Computed values

At the HSE06 level, arsenic replacing indium (As_In) in a-InGaZnO4 (remark: this method failed its lab check; a learned potential made the glass; often metastable) shows a CTL standard deviation across sites, (+2/+1), relative to E_VBM of 0.43 eV.